Simulation summary

| crystal | space group | case | theory | result |
|---|---|---|---|---|
| Nb3CN2 | P21 | (010) surface, 15.6 Å film | DFT-PBEsol | γ_surf 2.66 J/m² |
| Nb5Cu(110) surface | P4/mmm | 9.3 Å film | r2SCAN+SOC | workfunction 4.47 eV |